Simulation summary

Crystal & Symmetry & System & Method & Remark & Result \\
\hline
Ta2NbW5 & P-4m2 & - & revTPSS & - & density of states N(E) averaged over approximately E$_{F}$ ± 0.2 eV 0.486 states/eV per atom \\
LaRhSi & P4/nmm & - & PBEsol & - & density of states N(E) averaged over approximately E$_{F}$ ± 0.2 eV 0.779 states/eV per atom; polycrystalline shear modulus in the Voigt-Reuss-Hill approximation 38.42 GPa; VRH-averaged elastic modulus E 96.12 GPa; elastic modulus C$_{11}$ 160.0 GPa; elastic modulus C$_{12}$ 69.15 GPa; elastic modulus C$_{13}$ 42.89 GPa \\
tetragonal BaLu$_{3}$ & #123 & on the lattice of BaLa3 & PBEsol & - & density of states N(E) averaged over approximately E$_{F}$ ± 0.2 eV 1.948 states/eV per atom; ⟨v$_{F}$⟩ 1.909 10⁵ m/s; direction-averaged Drude plasma frequency 2.788 eV; unscreened plasma energy in the basal plane 3.154 eV; ω$_{p}$ ∥ c 1.852 eV; ρ$_{0λ}$ averaged over transport directions 17.18 10⁻¹⁶ Ω m² \\
1T-PtTe$_{2}$ & - & +1% uniaxial strain along [11-20], other dimensions held & r2SCAN+SOC & - & density of states N(E) averaged over approximately E$_{F}$ ± 0.2 eV 0.389 states/eV per atom; ⟨v$_{F}$⟩ 4.780 10⁵ m/s; strain-induced change in total energy 1.236 meV per atom; uniaxial stress σ (positive in tension) 1.441 GPa \\
tetragonal Zr$_{2}$TiC$_{3}$ & #139 & - & MS0 & - & density of states N(E) averaged over approximately E$_{F}$ ± 0.2 eV 0.117 states/eV per atom \\
orthorhombic SrCaMg$_{4}$Ga$_{2}$Sn$_{2}$ & #38 & - & HSE06 & - & density of states N(E) averaged over approximately E$_{F}$ ± 0.2 eV 0.236 states/eV per atom \\
cubic MgHfIrZn & #216 & on the lattice of MgTiIrZn & r2SCAN+rVV10 & - & density of states N(E) averaged over approximately E$_{F}$ ± 0.2 eV 0.487 states/eV per atom; ⟨v$_{F}$⟩ 5.257 10⁵ m/s \\
B2 CoAl & - & +2% biaxial strain in the (111) plane & PBEsol & - & density of states N(E) averaged over approximately E$_{F}$ ± 0.2 eV 0.524 states/eV per atom; ⟨v$_{F}$⟩ 2.946 10⁵ m/s; strain-induced change in total energy 12.11 meV per atom; average in-plane stress (σ$_{xx}$ + σ$_{yy}$)/2 (tensile > 0) 8.283 GPa \\
tetragonal ZnY$_{2}$ScC & #123 & - & r2SCAN & - & density of states N(E) averaged over approximately E$_{F}$ ± 0.2 eV 0.776 states/eV per atom \\
cubic Zr$_{2}$NiAg & #225 & - & LDA & - & density of states N(E) averaged over approximately E$_{F}$ ± 0.2 eV 1.262 states/eV per atom; ⟨v$_{F}$⟩ 3.310 10⁵ m/s \\
trigonal TiMo$_{2}$RuN$_{4}$ & #164 & - & HSE06 & - & density of states N(E) averaged over approximately E$_{F}$ ± 0.2 eV 0.507 states/eV per atom \\
TiMo6 & R-3m & - & r2SCAN & - & density of states N(E) averaged over approximately E$_{F}$ ± 0.2 eV 0.477 states/eV per atom \\
ZrTa3Ga2 & Fmm2 & - & PBEsol & - & density of states N(E) averaged over approximately E$_{F}$ ± 0.2 eV 0.492 states/eV per atom; polycrystalline shear modulus in the Voigt-Reuss-Hill approximation 113.3 GPa; VRH-averaged elastic modulus E 280.8 GPa; direction-averaged Drude plasma frequency 3.484 eV; ρ$_{0λ}$ averaged over transport directions 16.82 10⁻¹⁶ Ω m²; VRH Poisson's ratio 0.239 \\
orthorhombic RuSi & #63 & - & LAK & - & density of states N(E) averaged over approximately E$_{F}$ ± 0.2 eV 0.645 states/eV per atom; ⟨v$_{F}$⟩ 4.748 10⁵ m/s \\
CrB-type NbB & Cmcm & +4.5% shear strain between [001] and [010] & optB86b-vdW & - & density of states N(E) averaged over approximately E$_{F}$ ± 0.2 eV 0.241 states/eV per atom; ⟨v$_{F}$⟩ 5.853 10⁵ m/s; strain-induced change in total energy 13.84 meV per atom; shear stress 8.598 GPa \\
trigonal Pt$_{2}$Zn$_{2}$Sn & #164 & - & r2SCAN & - & density of states N(E) averaged over approximately E$_{F}$ ± 0.2 eV 0.360 states/eV per atom; direction-averaged Drude plasma frequency 6.803 eV; unscreened plasma energy in the basal plane 7.339 eV; ω$_{p}$ ∥ c 5.579 eV; ρ$_{0λ}$ averaged over transport directions 10.28 10⁻¹⁶ Ω m²; ρ$_{0λ}$ within the basal plane 9.143 10⁻¹⁶ Ω m² \\
CoBi & P63/mmc & - & PBEsol & - & density of states N(E) averaged over approximately E$_{F}$ ± 0.2 eV 0.838 states/eV per atom; ⟨v$_{F}$⟩ 4.146 10⁵ m/s; polycrystalline shear modulus in the Voigt-Reuss-Hill approximation 60.31 GPa; VRH-averaged elastic modulus E 155.7 GPa; elastic modulus C$_{11}$ 185.5 GPa; elastic modulus C$_{12}$ 89.59 GPa \\
orthorhombic Y$_{2}$Fe$_{4}$Si$_{3}$Ge & #38 & -1.2% biaxial strain in the (001) plane & SCAN & - & density of states N(E) averaged over approximately E$_{F}$ ± 0.2 eV 0.888 states/eV per atom \\
hexagonal ZrTiSi & #189 & - & r2SCAN+rVV10 & - & density of states N(E) averaged over approximately E$_{F}$ ± 0.2 eV 0.573 states/eV per atom \\
trigonal SnGe$_{3}$C$_{2}$ & #156 & at 2.5 GPa & HSE06 & - & density of states N(E) averaged over approximately E$_{F}$ ± 0.2 eV 0.115 states/eV per atom \\
hexagonal TiS & #194 & -2.4% biaxial strain in the (10-10) plane, other dimensions held & LDA & doubtful: the average over energy may be far from the value at the Fermi level itself, and can even change the other way & density of states N(E) averaged over approximately E$_{F}$ ± 0.2 eV 0.550 states/eV per atom \\
orthorhombic Nb$_{5}$Cr & #65 & at 15 GPa & r2SCAN & - & density of states N(E) averaged over approximately E$_{F}$ ± 0.2 eV 1.126 states/eV per atom \\
rhombohedral Zn$_{3}$Al & #166 & - & r2SCAN+SOC & doubtful & density of states N(E) averaged over approximately E$_{F}$ ± 0.2 eV 0.249 states/eV per atom; ⟨v$_{F}$⟩ 11.94 10⁵ m/s \\
Re3Sn & Pm-3n & - & WC & - & density of states N(E) averaged over approximately E$_{F}$ ± 0.2 eV 1.027 states/eV per atom \\